DFT results

GGA-PBEsol gives the double perovskite AlCa2O6Ta (0 1 0) surface (5.4-Å-thick slab) an ionization energy of 5.06 eV. r²SCAN gives Zr4NbC5 in R-3m a density of states within about 0.4 eV of the Fermi level of 0.216 states/eV per atom. r²SCAN gives a film, in (10-10) orientation, of Pd2ScSn (approximately 12 Å thick, indexed in the ordered unit cell, with Ni on the outermost Pd sites) a theoretical band gap of 0.00 eV. GGA-PBEsol gives neutral Rh on the Te site (RhTe) in a sheet of GeRhTe3 (30 atoms per supercell, pure elements as reference) (remark: doubtful: a missing or small moment may come from starting with too little spin, or none) a defect formation energy of 2.76 eV. r²SCAN predicts that orthorhombic CoMg3Rh3Ti in I212121 has a density of states within about 0.4 eV of the Fermi level of 0.493 states/eV per atom and an energy of mixing from Mg3TiRh4 and Mg3TiCo4 in the P4/mmm structure of 5.329 meV/atom. r2SCAN+SOC predicts that substitutional B on the P site (BP) in cubic BaIrP in P213 (substitution level 1/8) (remark: doubtful: it includes the strain energy of another functional's geometry) has a substitution energy of 2.95 eV. SOGGA predicts that Au substituting for Zn in MgAgZn2 in I4/mmm (1 in 16) has a density of states within about 0.4 eV of the Fermi level of 0.276 states/eV per atom. DFT-LDA gives triclinic AsMnS2Se2 in P-1 (remark: doubtful: it includes the strain energy of another functional's geometry) an energy of mixing from MnAsSe4 and MnAsS4 in the C2/m structure of 7.460 meV/atom. HSE06+D3(BJ) predicts that a two-dimensional (2D) nanosheet of trigonal GeI2La2 in P-3m1 (3-layer) has a theoretical band gap of 0.71 eV. GGA-PBEsol gives triclinic Ca4Ir4O13S in P1 (mid pair) (remark: doubtful: the cells may differ in a second way, such as a distortion that only some of them made, so their differences needn't come from the stated change) a density of states within about 0.4 eV of the Fermi level of 0.542 states/eV per atom. PET-OMat-S (machine-learned potential) gives neutral Fe on the Co site (FeCo) in tetragonal CoFeNi2 in P4/mmm (32 atoms per supercell, pure elements as reference) a defect formation energy of 0.06 eV. HSE predicts that a neutral Ga self-interstitial (Ga_i) in orthorhombic ordered In0.75Ga0.25P0.75Sb0.25 in Amm2 (32 atoms/cell) has a theoretical widest gap near the Fermi level of 0.430 eV and a theoretical gap between filled and empty levels of 0.000 eV.